monoclinic MoO3 (molybdic anhydride) (space group Pc, #7), conduction-band electrons by r²SCAN with spin–orbit coupling -> (S²σ/τ)_max at T = 300 K 7.7 ×10¹⁰ W/(m K² s), (S²σ/τ)_max at T = 600 K 14 ×10¹⁰ W/(m K² s), (S²σ/τ)_max at T = 900 K 19 ×10¹⁰ W/(m K² s)
tetragonal zircon BiVO4 (space group I41/amd), electrons by r²SCAN with spin–orbit coupling -> (S²σ/τ)_max at T = 300 K 24 ×10¹⁰ W/(m K² s), (S²σ/τ)_max at T = 600 K 40 ×10¹⁰ W/(m K² s), (S²σ/τ)_max at T = 900 K 47 ×10¹⁰ W/(m K² s)
tetragonal YAgOTe (space group P4/nmm, #129), conduction-band electrons by r²SCAN with spin–orbit coupling -> (S²σ/τ)_max at T = 300 K 28 ×10¹⁰ W/(m K² s), (S²σ/τ)_max at T = 600 K 70 ×10¹⁰ W/(m K² s), (S²σ/τ)_max at T = 900 K 96 ×10¹⁰ W/(m K² s)
BaZrTeO6 (space group P-31c), electrons by r²SCAN with spin–orbit coupling -> (S²σ/τ)_max at T = 300 K 6.6 ×10¹⁰ W/(m K² s), (S²σ/τ)_max at T = 600 K 16 ×10¹⁰ W/(m K² s), (S²σ/τ)_max at T = 900 K 24 ×10¹⁰ W/(m K² s)
trigonal Th2N2S (space group P-3m1, #164), mobile holes (h⁺) by HSE06 with spin–orbit coupling -> (S²σ/τ)_max at T = 300 K 17 ×10¹⁰ W/(m K² s), (S²σ/τ)_max at T = 600 K 34 ×10¹⁰ W/(m K² s), (S²σ/τ)_max at T = 900 K 49 ×10¹⁰ W/(m K² s)
monoclinic YNbO4 (yttrium orthoniobate) (space group P2/c, #13), mobile holes (h⁺) by r²SCAN with spin–orbit coupling -> peak τ-scaled power factor σS²/τ at 300 K under the constraint abs(S) ≥ 100 μV K⁻¹ 6.2 ×10¹⁰ W/(m K² s)
rhombohedral cesium lithium scandium chloride (Cs2LiScCl6) (space group R-3m, #166), mobile holes (h⁺) by HSE06 with spin–orbit coupling -> (S²σ/τ)_max at T = 300 K 9.5 ×10¹⁰ W/(m K² s), (S²σ/τ)_max at T = 600 K 18 ×10¹⁰ W/(m K² s), (S²σ/τ)_max at T = 900 K 22 ×10¹⁰ W/(m K² s)
AgZn2AlS4 (space group I-42m), holes by r²SCAN with spin–orbit coupling -> (S²σ/τ)_max at T = 300 K 27 ×10¹⁰ W/(m K² s), (S²σ/τ)_max at T = 600 K 41 ×10¹⁰ W/(m K² s), (S²σ/τ)_max at T = 900 K 48 ×10¹⁰ W/(m K² s)